Calculated properties

the Al vacancy on Al-terminated D023 Al3Zr(112) (ideal cut, lowest-energy termination) was studied in PBEsol + transition-state theory with r2SCAN vibrations (remark: the same calculation in r2SCAN missed its lab check on pure metals' adatoms), where its log10 of the defect diffusivity along [1̄10] in cm²/s at 300 °C equals -8.1, its log10 of the surface mass-transport diffusivity δD (cm³/s) at 100 °C along [1̄10], stoichiometric crystal equals -36.1, its log10 of the surface mass-transport diffusivity δD (cm³/s) at 300 °C along [1̄10], stoichiometric crystal equals -26.8 and its log10 of the surface mass-transport diffusivity δD (cm³/s) at 400 °C along [1̄10], stoichiometric crystal equals -24.2.
Within r2SCAN+rVV10//rev-vdW-DF2, the dissociation of Mo(HCl)(NH₂)Cl₃* into Mo(NH₂)Cl₃* and HCl* on Mo/N-terminated β-Mo₂N(001) (remark: this method puts whole depositions too far uphill; may include the slab's own magnetism) is found to have a reaction energy for separately adsorbed reactants and products of -0.07 eV.
CHOH* → HCO* + H* on Ru(101̄1) was studied in rev-vdW-DF2 (remark: not checked against measurements), where its reaction energy for separately adsorbed reactants and products equals -1.01 eV.
Within HSE06, (La, Ta) co-doped monoclinic Hf₀.₅Zr₀.₅O₂ (P21/c) with 3.12% La and 3.12% Ta on the cation sites (stress-free, one quasi-random Hf15Zr15LaTaO64 cell) (remark: not checked against measurements) is found to have a computed band gap Eg (counting any defect levels) of 5.2 eV.
An O atom (bonded to 2 In and 1 Ga; 2.83 Å from the defect) at an O vacancy holding one H (charge -1; as H on metal; the missing O was bonded to 3 In and 1 Ga; nearest metals Ga at 1.9 Å, In at 2.6 Å, In at 2.7 Å, In at 3.1 Å and Ga at 3.2 Å) in low-density a-InGaZnO₄ (ρ = 5.53 g/cm³) was studied in r2SCAN (remark: not checked against measurements; a learned potential made the glass; metals trap two of the electrons, and in HSE06 such forms are almost never as stable as charge +1; includes a lasting rearrangement of the glass; without the cell's charged background, about 0.2 eV higher per unit of positive charge; with the core hole its sign may differ), where its O 1s binding energy shift without final-state effects, relative to the O average in the defect-free film equals 0.21 eV and its initial-state oxygen 1s core-electron binding energy minus that of the same atom without the defect equals 0.26 eV.
gaseous C2F5 (name: pentafluoroethyl radical) was studied in ωB97X-D3(BJ), where its length of the shortest C-F bond equals 1.319 angstrom, its longest C–F bond length equals 1.343 angstrom and its C–C separation equals 1.522 angstrom.
the +2 charge state of the peroxide created when holes self-trap in amorphous 3:1:2 In-Ga-Zn oxide (on atoms within a few Å of an O site at the top of the valence band, originally bonded to Ga at 1.86 Å, Zn at 1.98 Å, Zn at 2.16 Å, In at 2.21 Å, Fermi level at the conduction band minimum, against the perfect film) was studied in r2SCAN (remark: a learned potential made the glass; not checked against measurements, and a related check on crystals missed; one site in one model; the holes would rather be in the valence band), where its energy required to form the defect in charge state +2 equals 2.18 eV.
cubic zinc-blende GaN with 12.5% of the cations substituted by Zn and 12.5% by Hf (stress-free, one quasi-random Ga36Zn6Hf6N48 cell) was studied in HSE06 on r2SCAN+rVV10 geometries (remark: this method missed its lab check), where its computed band gap Eg (counting any defect levels) equals 2.7 eV.
HfI4 adsorbed on SiOCH, modeled as methylated amorphous SiO₂ with 2.8 Si-CH₃ and 1.4 OH per nm² (1.45 nm² cell) was studied in r2SCAN+rVV10 (remark: one patch of a glass that a learned potential made; the slab may have a lower form), where its adsorption-induced dipole moment per cell, positive if its positive end points away from the surface equals -0.78 e Å, its ZPE correction to E_ads equals 0.00 eV and its entropy of adsorption in the harmonic approximation at 250 °C and 1 bar equals -194 J/(mol K).
The reaction Ru(tmm)(CO)3 → Ru(tmm)(CO)2* + CO (Ru(tmm)(CO)3 = tricarbonyl(trimethylenemethane)ruthenium) at a full inhibitor layer of hexafluoroacetylacetone (enol) (bound by Hhfac + NH2* → C5HO2F6* + NH3; 1.7 per nm²), less one molecule per cell, on non-crystalline Si₃N₄ with 4.3 surface NH₂ and 4.3 surface NH per square nanometer (1.16 nm² cell, gas at 10 Pa) was studied in transition-state theory on r2SCAN+rVV10 (remark: not checked against measurements; its edge-sharing tetrahedra may be unusually reactive; one patch of a glass that a learned potential made; the slab has a lower form; with estimated vibrations), where its Arrhenius activation energy for product desorption into the gas phase at 250 °C equals 0.16 eV, its log10 of the prefactor of desorption of the gaseous product in s⁻¹ at 250 °C equals 14.2 and its log10 of the rate coefficient for desorption of the gaseous product in s⁻¹ at 250 °C equals 12.7.
Within DD-PBE0 on r2SCAN+rVV10 geometries, a perovskite-type SrTiO₃/BaZrO₃ superlattice with (001) interfaces (3 and 1 cation planes in turn, stress-free, space group Pc) (remark: not checked against measurements) is found to have a computed band gap Eg of 4.0 eV.
The etch step *Ga + *OH + HF(g) + H2O(g) → *Ga-F + H2O(g) + H2O(g) (HF turning OH into H2O, with H2O as the proton's relay) on GaAs(110), with one OH on each top Ga and one H on each top As (1.35 nm² cell) was studied in HSE06-D3(BJ)//r2SCAN+rVV10 (remark: not checked against measurements; the surface is metastable, as it has a lower form), where its total adsorption energy of both molecules before reaction, negative if bound equals -1.30 eV, its overall reaction energy, separated reactants to separated products equals 0.08 eV, its reaction energy from the separated reactants to the separated products, at the best site found equals -0.35 eV and its ΔE from separated reactants to adsorbed products, prior to desorption equals -1.36 eV.